First-principles data

* NiCu2 in P-3m1: MACE-MPA-0 (machine-learned potential) cell volume per atom 11.5 Å3/atom
* Mg2Ga2S2Se3 in P-3m1: PET-OMat-S+D3(BJ) (machine-learned potential) formation energy -1.01 eV/atom
* LaIrGe2, slab model of the (001) surface, around 9 angstroms thick, outermost iridium swapped out for copper: DFT-r2SCAN workfunction 3.88 eV
* Mg5Zn4Al4 in P-1, neutral zinc-on-magnesium antisite defect (4-fold site), 26-atom supercell: DFT (LDA) DOS near EF (about ±0.4 eV) 0.392 states/eV per atom